Computed values

thermal Rh ALD on Rh(111) with [Rh(hfac)(CO)2] as precursor and Al(CH3)3 as co-reactant, doses: 10 Pa for 2 s then 100 Pa for 10 s, with 5 s purges, hfac: hexafluoroacetylacetonate by a mean-field microkinetic model on rev-vdW-DF2 (worse than guessing on published processes) (remark: this model missed its lab check; the model has no sink for the precursor's carbon, so any that stays limits growth; saturation is unsure, as dense layers rebuild the surface; the cycles deposit an excess of the co-reactant's metal, with solid C favoured; the co-reactant alone keeps depositing its own metal) => net Rh growth per cycle (400 °C) 0.0099 atoms/nm²